Calculated properties

With DFT-PBEsol, we obtain for HfPd4Zn5 (P4/mmm) a lowest Γ-point phonon frequency excluding acoustic modes (imaginary reported as negative) of 58.78 cm-1.